When the reaction Sn-O + NH3 → Sn-NH2 + H-O of one molecule with one Sn-O bond in a-SnO2 (one 2.04-Å bond, selected as giving a low product energy, whose attacked Sn carries 6 O and whose leaving O carries 2 Sn set at 141° to the bond, before the molecule is present) is calculated with r2SCAN+rVV10 (remark: a learned potential made the glass), the Bader effective charge of the Sn being attacked is 2.59 e and the Bader charge q(O) of the leaving atom is -1.24 e.